| Compound | Space group | System | Theory | Remark | Result |
|---|---|---|---|---|---|
| hydroxylated α-cristobalite SiO2(101) (single silanols, 4.9 OH/nm²) | - | band of the O-H stretch of OH bonded to Zn (one mode per cell) at the reacting site before the step Zn-O-H* + HfCl4 → Zn-O-HfCl3* + HCl (earlier: ZnMe2 binds at O-H and loses Me as CH4, then H2O replaces the grafted group's Me with OH, releasing CH4), 1.6 nm² cell | r2SCAN+rVV10 | - | mean length of the stretching bonds 0.960 Å; Cartesian force constant between the bond's two atoms (along the bond) 50.6 eV/Å² |
| amorphous multicomponent oxide with In, Ga and Zn cations in a mole ratio of 1:1:4 | - | Zn atom (bonded to 4 O; 3.81 Å from the defect) at interstitial H (charge +1; as a hydroxyl; nearest metals Zn at 2.4 Å, Zn at 2.4 Å, Zn at 2.5 Å, Zn at 2.7 Å and In at 2.7 Å) | HSE06 on r2SCAN geometries | such values missed their lab check; a learned potential made the glass | quadrupole coupling C_Q of ⁶⁷Zn 20.1 MHz |
| β-Si3N4(0001) with surface densities of 6.0 nm⁻² for NH2 and 6.0 nm⁻² for NH | - | band of the rock of NH2 bonded to Si (the 3rd highest in wavenumber of 3 such; one mode per cell) at the reacting site after the step N-H* + Hf(NEtMe)4 → N-Hf(NEtMe)3* + HNEtMe, 1.5 nm² cell | rev-vdW-DF2 | not checked against measurements; the product may have lower forms | infrared intensity (per cell, field normal to the surface) 0.4 km/mol |
| reaction Pt(CH3)3(Cp)* → Pt(CH2)(CH3)2(Cp)* + H* on Si-terminated PtSi(011) (axes b < a < c) precovered with 3.8 CH3 per nm² | - | 1.58 nm² cell | rev-vdW-DF2 | - | C-H distance in the transition state (breaking bond) 1.41 Å; magnitude of the transition state's imaginary frequency (rigid slab) 1152 cm-1; net Bader charge on the adsorbate in the transition state -0.23 e; zero-point correction to the forward barrier -0.17 eV |
| self-supported h-BN sheet one atomic layer thick | - | recoil ejection of B from the surface, kick along the outward normal to the B atom, which has 3 B-N bonds to the surface and is outermost, 4.06 nm² cell at 0 K | r2SCAN | not checked against measurements | frozen-atom removal energy (to take neutral B far away with every atom frozen) 16.90 eV |
| B penetration into Rh(110) | - | 1.6 B atoms/nm², from its most stable site on the surface to that up to 2.15 Å deep | r2SCAN+rVV10 on rescaled rev-vdW-DF2 geometries | not checked against measurements | overall barrier (without zero-point energy) 0.69 eV |
| HF2⁻-induced Ge–O bond breaking in the oxidized-SiGe model compound Ge(OH)3-OSiH3 in water | - | 1 further explicit water, etchant at 1 mol/L, associative path | ωB97M-V/SMD//B3LYP-D4 | this method missed its lab check; with so few waters the barrier may be far off | gas-phase electronic part of the Gibbs energy barrier at 25 °C -118.2 kJ/mol; continuum solvation part of the Gibbs energy barrier at 25 °C 72.5 kJ/mol; zero-point part of the Gibbs energy barrier at 25 °C 9.2 kJ/mol; thermal enthalpy part of the Gibbs energy barrier at 25 °C -3.4 kJ/mol; entropic (-TΔS) part of the Gibbs energy barrier at 25 °C 61.1 kJ/mol |
| tungsten silicide | I4/mmm, No. 139 | Ga solute, rich limits set by the pure elements or spontaneous vacancies, ignoring other compounds | RPBE on r2SCAN geometries | the same calculation in r2SCAN missed its lab check; may not be converged with the cell's size; this route is in doubt | equilibrium activation energy of diffusion by Si vacancies, from its most stable site (W-rich) 2.12 eV; equilibrium activation energy of diffusion by Si vacancies, from its most stable site (Si-rich) 2.57 eV |
| rock salt-type AlN:Zn,Ge (16.7% Zn, 16.7% Ge, relative to all cations) | - | stress-free, one quasi-random Al32Zn8Ge8N48 cell | r2SCAN+rVV10 | - | mean Bader charge of Al 2.54 e; mean Bader charge of Ge 2.17 e; mean Bader charge of Zn 1.22 e; mean Bader charge of N -2.25 e |
| 180°-twisted heterobilayer of MgCl2 atop SnS2 sliding from the stacking sequence AbC AcB to AbC BaC | - | sites lettered from the bottom, anions in capitals, strained to a common lattice | LDA | not checked against measurements; the LDA lacks long-range dispersion | interlayer binding energy (in AbC AcB stacking) 7.50 meV/Å² |
| non-crystalline In-Ga oxide of metal composition In:Ga = 2:1 | - | In atom (bonded to 6 O at 2.03 to 2.34 Å), defect-free, quenched sample 4 | r2SCAN with semicore states | such values missed their lab check, which had only other elements; a learned potential made the glass; the sign means little, as η is near 1 | quadrupole coupling C_Q of ¹¹⁵In 223 MHz |
| Re_2 on single-layer MoSe2 | - | unreacted with the surface | HSE06+D3(BJ)//r2SCAN+rVV10 | the same calculation in r2SCAN+rVV10 missed its lab check; rests on an intact structure that is metastable against reacting with the surface; the flat form isn't level | energy of the heaped or upright form less the flat-lying form -0.66 eV |